DFT results

Crystal & Space group & System & Functional & Remark & Result \\
\hline
NaLiSi4N6 & Cm & - & PET-MAD-S 1.6 (machine-learned potential) & - & shear modulus (Hill average) 121.9 GPa; Young's modulus (Hill average) 296.4 GPa; highest zone-centre vibration of the computed cell 1134 cm⁻¹; energy of mixing from NaSi2N3 and LiSi2N3 in the Cmc21 structure 11.27 meV/atom; Poisson's ratio (Hill average) 0.216; longitudinal speed of sound in a polycrystal 10.45 km/s \\
cubic double perovskite AgBr6Cs2In & - & Se incorporated on the Br sublattice (Se_Br), 8.33% Se doping & PBEsol & - & lattice constant a 10.91 Å; mean distance from the doped site to its 2 nearest neighbours 2.613 Å; change in volume per atom -0.194 % \\
MgGeN2 & P3m1 & (11-20) surface, 12.8 Å film & PBEsol & - & surface energy 1.12 J/m² \\
cubic ReO3 & Pm-3m & W substituting for Re, 1 in 8 & PBEsol & doubtful: the k-mesh, or the interpolation on it, may be too coarse & density of states within about 0.4 eV of the Fermi level 0.216 states/eV per atom \\
ordered Cd0.2Zn0.8Se & #119 & - & PET-OMat-S+D3(BJ) (machine-learned potential) & - & volume 23.8 Å³ per atom \\
Fe2Ni(110) slab & #67 & 5.8-Å-thick slab & PBEsol & - & magnetic moment 2.02 μB per atom \\
Na2Li2Se3S & P3m1 & - & PBE & - & density 3.072 g/cm³; mean distance to the nearest neighbour 2.635 Å; lattice constant a 4.433 Å; lattice constant c 10.45 Å; mean distance from S to its nearest neighbour 2.307 Å; mean distance from Se to its nearest neighbour 2.432 Å \\
H7OZr4 & #215 & - & MACE-MPA-0 (machine-learned potential) & - & shear modulus (Hill average) 48.14 GPa; Young's modulus (Hill average) 130.6 GPa; highest zone-centre vibration of the computed cell 1267 cm⁻¹; energy of mixing from ZrH2 and ZrO2 in the Fm-3m structure 38.84 meV/atom; Poisson's ratio (Hill average) 0.357; longitudinal speed of sound in a polycrystal 6.216 km/s \\
SnGe & R-3m & (0001) surface, 7.1 Å film, hydrogen-capped & RPBE & doubtful: it includes the strain energy of another functional's geometry & surface energy relative to the bulk and H2 molecules 0.317 J/m² \\
Ge4SSnTe4 & #8 & Sb incorporated on the Te sublattice (Sb_Te) (site 2 of 4), sublattice concentration 1/12 & r²SCAN+rVV10 & - & lattice constant a 7.116 Å; lattice constant b 4.163 Å; lattice constant c 17.91 Å; mean distance from the doped site to its 3 nearest neighbours 2.765 Å; change in volume per atom -1.779 % \\
Ni3Pt2 & #12 & - & vdW-DF-cx & - & density of states within about 0.2 eV of the Fermi level 1.533 states/eV per atom; spin polarisation near the Fermi level -65.03 %; largest spin moment on one atom 0.713 μB \\
HfZrTi2O8 & Cm & neutral O vacancy (site 1 of 8), 36-atom cell & PBEsol & doubtful: the moment doesn't fit the electron count, so bands are partly filled on this k-mesh & net spin moment of the cell 0.518 μB; largest spin moment on one atom 0.077 μB \\
anti-rutile NTi2 & - & neutral N-site vacancy (V_N), 24-atom supercell, N-rich conditions & SevenNet-l3i5 (machine-learned potential) & - & formation energy 4.71 eV \\
In2GaAlN4 & I-4 & Hg substituting for Ga, 1 in 4 & HSE06+D4 & - & theoretical gap between filled and empty levels 0.000 eV; largest spin moment on one atom 0.196 μB \\
GaO3Sc & #156 & 2D slab, 1L & HSE06 & - & theoretical band gap 2.59 eV \\
Au4In2Rb & #140 & Sr incorporated on the Rb sublattice (Sr_Rb), sublattice concentration 1/4 & PET-OMAD-S (machine-learned potential) & - & substitution energy -1.26 eV \\